Computed values

With transition-state theory on RPBE with r²SCAN+rVV10's prefactor, we obtain for a single zinc adatom at an A-type step, with its square microfacet, on Re(0001) (remark: the same calculation in r2SCAN+rVV10 missed its lab check on barriers) a rate constant k(25 °C) per path for terrace hops of 5.1e+10 s⁻¹.